Simulation summary

compound  system  method  remark  energy of adsorption before reaction, with negative values for bound states [eV]  E(product, best site found) − E(separated reactants) [eV]
clean Si(001)-2×1 at an in-plane strain of −3.0%  reaction Si2H6(g) → SiH3* + SiH3* (dissociative adsorption; the two halves go to facing atoms of two dimer rows) at whichever two nearby dimer atoms give the lowest path (bare Si and bare Si), slab model with a 2.22 nm² lateral cell  rev-vdW-DF2//r2SCAN+rVV10  not checked against measurements  -0.60  -2.31